Within DLPNO-CCSD(T)/CBS//B3LYP-D4 plus ωB97M-V/SMD solvation, F⁻-induced cleavage of the Si-C bond of SiF3-CH2F in water (cluster model of an as-deposited or plasma-treated low-k film) (explicit solvation by 3 further H2O, 1 mol dm⁻³ etchant, associative mechanism as an alternative to the lowest route found) (remark: this method missed its lab check; rough, as a constrained structure stands in for a saddle) is found to have a Gibbs energy barrier at 25 °C (largest rise from the reactants or any minimum reached first) of 134.6 kJ/mol. Within HSE, interstitial Si in InAl3As4 (P-43m) (an ordered alloy) (remark: a charge may not be stable; a lower state may be missing; a further charge may be stable; this method missed its lab check) is found to have a lowest stable charge of -2 e. Within HISS, H interstitial in amorphous In-Sn-Zn-O (In:Sn:Zn = 3:1:2) (mean value over the sites) (remark: a learned potential made the glass; not checked against measurements; leaves out levels buried in the valence band, so may be too shallow; some of its traps are shallow in r2SCAN, and may ionise in a larger cell) is found to have a filled Kohn-Sham defect level relative to the conduction band minimum (charge -1, as a hydroxyl beside two trapped electrons) of -1.22 eV. The reaction As-As + HF → As-F + H-As of one molecule with one As-As bond in As2Se3 glass (at one 2.55 Å bond picked for a low transition state, with the attacked As bonded to 2 Se and 1 As, and the leaving As to 2 Se and 1 As at angles of 101° and 103° to the bond, in the product) was studied in r2SCAN+rVV10 (remark: a learned potential made the glass), where its distance from the attacked As to the leaving As equals 4.20 Å, its distance from the attacked As to the molecule's F equals 1.79 Å, its distance from the molecule's F to the transferred H equals 2.53 Å and its distance from the leaving As to the transferred H equals 1.53 Å. An O atom (bonded to H and Si, and to Ir of the surface; donating an H bond to O) of intact adsorbed SiMe3(OH) on Ir(111)-(2×2)-O (θ = 1/4, fcc sites) (areal coverage of 0.98 per square nanometer) was studied in r2SCAN ΔSCF on r2SCAN+rVV10 geometries (remark: its lab check passed, but had no case like this), where its core-level O 1s binding energy (from the Fermi level, calibrated to one measured line) equals 532.13 eV. Within rev-vdW-DF2, the SiH2I2* → SiHI2* + H* step on Si-terminated NbSi2(10-12) at a CH3O precoverage of 7.8 nm⁻² (slab area 1.53 × 10⁻¹⁴ cm² per cell) (remark: this method missed its lab check on clean surfaces' barriers; the surface itself rearranges; it may split as it lands; the barrier may be too high, as the path starts above the reactants' lowest state; the layer rearranges into a higher form than its reference, and a lower one may exist; the barrier may be too low, as DFT didn't follow the whole path) is found to have an activation barrier from the adsorbed reactant of 1.48 eV. Te-substituted AlP (F-43m, P-site dopant fraction 6.25%, dopant concentration 1.5×10²¹ cm⁻³) (periodically doped with neutral impurities, r2SCAN cell parameters from before doping, excluding SOC) was studied in r²SCAN (remark: the same calculation in HSE06 missed its lab check), where its optical effective mass (undoped host with as many electrons in rigid bands) equals 0.458 m_e and its unscreened plasma energy (undoped host with as many electrons in rigid bands) equals 2.14 eV. gaseous GaEt2Cl (name: chlorodiethylgallium) was studied in G0W0@ωB97X-D3(BJ)//ωB97X-D3(BJ), where its binding energy of occupied level 1 (counted from the highest, with levels of like energy grouped) equals 9.7 eV. Within r²SCAN, an O atom (bonded to 4 In; 2.76 Å from the defect) (the higher in shift of 2 such) at an O vacancy (charge +2; the missing O was bonded to 4 In; nearest metals In at 2.3 Å, In at 2.4 Å, In at 2.5 Å, In at 2.8 Å and Zn at 3.4 Å) in amorphous In-Zn oxide (In:Zn = 2:1) (remark: not checked against measurements; a learned potential made the glass; without the cell's charged background, about 0.2 eV higher per unit of positive charge; with the core hole its sign may differ) is found to have an initial-state O 1s binding-energy shift (relative to its element's mean in the defect-free film) of 0.62 eV and an initial-state O 1s binding-energy shift (relative to the same atom without the defect) of 0.44 eV. Au/Al(111) (single adatom, 1.5% biaxial tensile strain) was studied in transition-state theory on RPBE with r2SCAN+rVV10's prefactor (remark: not checked against measurements; only a scale, as the barrier is under 3 kT), where its rate per path of hopping in the easiest direction (250 °C) equals 1.1e+11 s⁻¹ and its rate per path of hopping in the easiest direction (400 °C) equals 1.9e+11 s⁻¹. Within HSE06-D3(BJ)//r2SCAN+rVV10, the reaction Sc(acnac)* + F* + Hacnac(g) → Sc(acnac)2* + HF(g) (acnac = 4-iminopent-2-en-2-olate) at a top Sc atom (originally bonded to 5 F) on fivefold-coordinated site on ScF3(100) (periodic surface cell, 1.62 nm² in area) (remark: not checked against measurements; a state may be metastable; includes a rearrangement of the surface) is found to have a reaction energy of the ligand's uptake of 0.84 eV. Within r2SCAN+rVV10, a loss peak (mostly the Si-O stretch of O bonded to In and Si) in the infrared difference spectrum (after less before, reacting groups only, field normal to the surface, 20 cm-1 line width) of the step In-O-H* + HfCl4 → In-O-HfCl3* + HCl (earlier: InMe3 binds at O-H and loses Me as CH4, then H2O replaces the grafted group's Me with OH, releasing CH4 (twice)) on α-cristobalite SiO2(101) slab bearing 4.9 single silanols (≡Si-OH) per square nanometer of surface (computational cell 1.6 nm² in area) (remark: such values missed their lab check in r2SCAN+rVV10; the product may have lower forms) is found to have a harmonic wavenumber of 1044 cm-1. The removal of one surface atom as GaBr3(g) on HBr-covered GaN(10-10) (3.0 HBr/nm², initially bare) (periodic surface cell, 0.99 nm² in area) was studied in rev-vdW-DF2//r2SCAN+rVV10 (remark: not checked against measurements; an upper bound), where its removal energy (at the easiest site found, with any ligands taken from the surface) equals 7.63 eV. Within r2SCAN+rVV10//rev-vdW-DF2, the elementary step SiH3Cl(ads) → SiH2Cl(ads) + H(ads) on NiSi(111) terminated by both Ni and Si, at a 1-dimethylamino-2-propoxide precoverage of 1.9 nm⁻² (1.54 nm² cell, dmap: 1-dimethylamino-2-propoxide) (remark: not checked against measurements; the layer rearranges into a lower form than its reference; the layer has a lower arrangement that the search missed) is found to have a reaction energy (each species adsorbed separately) of -0.92 eV. Vanadium (V, which isn't a vacancy) on Al's site in GaAlSb2 (P-4m2) (an ordered alloy) was studied in r2SCAN+rVV10, where its distance from the V atom to its nearest neighbour, Sb (charge 0) equals 2.67 Å, its displacement of the V atom from the lattice site (charge 0) equals 0.04 Å, its distance from the V atom to its nearest neighbour, Sb (charge -1) equals 2.67 Å and its displacement of the V atom from the lattice site (charge -1) equals 0.15 Å. Within r²SCAN, an O atom (bonded to 2 In and 3 Zn; 2.79 Å from the defect) at an O vacancy with one H 2.4 Å away (charge -1; as H on metal; the missing O was bonded to 1 In and 2 Zn; the metals nearest to the vacant site are Zn at 1.5 Å, Zn at 1.6 Å, In at 2.4 Å, Zn at 2.8 Å and Zn at 2.9 Å) in amorphous phase of In-Ga-Zn-O with 5:1:6 cation stoichiometry (remark: such values missed their lab check; a learned potential made the glass; it may ionize in a larger cell; metals trap two of the electrons, and in HSE06 such forms are almost never as stable as charge +1) is found to have a quadrupole coupling C_Q of ¹⁷O of 3.83 MHz and a field-gradient asymmetry η of 0.21. Within r²SCAN, a Ga atom (bonded to 4 O; 3.71 Å from the defect) (the lower in coupling of 2 such) at interstitial H (charge +1; as a hydroxyl; nearest metals Ga at 2.5 Å, Ga at 2.6 Å, In at 2.8 Å, Ga at 2.8 Å and In at 2.9 Å) in a-In-Ga-O (cation ratio In:Ga = 1:5) (remark: such values missed their lab check; a learned potential made the glass) is found to have a quadrupole coupling C_Q of ⁷¹Ga of -9.7 MHz and a field-gradient asymmetry η of 0.82. The adsorbed product of the step O-H* + O-AlMe(OiPr)* → (O)2Al(OiPr)* + CH4 (earlier: AlMe2(OiPr) monomer binds at O-H and loses Me as CH4) on amorphous InGaZnO4 with 6.9 OH per nm² (coverage 0.86 per nm²) was studied in r2SCAN on r2SCAN+rVV10 geometries (remark: one small patch, and a learned potential made the glass; the surface is metastable, as it has a lower form; the product may have lower forms), where its shift of the vacuum level by the adsorbate (relative to the adsorbate-free surface) equals 0.10 eV. A He_{i} center in wurtzite BeO (at the energy minimum of the migration path) was studied in GGA-PBEsol (remark: not checked against measurements), where its relaxation volume (charge 0) equals 4.3 Å³. Within r2SCAN+rVV10, a surface P atom (bonded to 3 In, and to W of the adsorbate; 0.3 Å below the adsorbate-free surface's top heavy atom) beside the adsorbed product of the step WF6 → WF5* + F* on clean InP(110) surface (areal coverage of 0.68 per square nanometer) (remark: the product may have lower forms) is found to have a shortest bond length P-In of 2.60 Å, a longest bond length P-In of 2.74 Å and a bond length P-W (to the adsorbate) of 2.39 Å. neutral Si–Ge bond hydrolysis in Si(GeH3)(OH)2–GeH3 (SiGe cluster model) in water (associative route in pure H₂O, 6 explicit waters in addition to the reactants) was studied in ωB97M-V/SMD//B3LYP-D4 (remark: this method missed its lab check; in ωB97M-V/SMD it lies below a neighboring minimum, so is no barrier from that side), where its Gibbs energy of the third transition state relative to the separated reactants (H transfer, 25 °C) equals 36.6 kJ/mol. An In atom (bonded to 5 O and 1 H; to 5 O without the defect; 1.93 Å from the defect) at interstitial H (charge -1; as H on metal; nearest metals Ga at 1.6 Å, In at 1.9 Å, Zn at 2.7 Å, Zn at 3.0 Å and Ga at 3.2 Å) in amorphous In-Ga-Zn oxide (In:Ga:Zn = 2:1:3) was studied in LAK on r2SCAN geometries (remark: such values missed their lab check, which had only other elements; a learned potential made the glass; usually not the lowest form at this charge), where its quadrupole coupling C_Q of ¹¹⁵In equals 259 MHz. the transition state of oxygen in-diffusion at the Co–Si-terminated CoSi(100) surface (4 O adatoms per cell (5.1 per nm²), the least tightly bound one between its lowest-energy adsorbed and absorbed (up to 2.15 Å deep) states, the rest staying on the surface) was studied in rev-vdW-DF2 (remark: the saddle leads to a state with another adatom moved), where its height of O above the clean surface's top atoms equals -0.42 Å, its distance from O to the nearest Si equals 1.76 Å, its distance from O to the nearest Co equals 1.92 Å, its distance from O to the nearest other O of the layer equals 2.40 Å and its Bader charge of O equals -1.47 e. free-standing 2H-WS2 monolayer with an Ru interstitial inside the layer was studied in HSE (remark: the same atoms are lower as another defect; such sites, shapes and spins missed their lab check), where its net spin moment (charge -1) equals 1 μB, its distance from the Ru atom to its nearest neighbour, W (charge -1) equals 2.22 Å and its Bader charge of the Ru atom (charge -1) equals 0.11 e.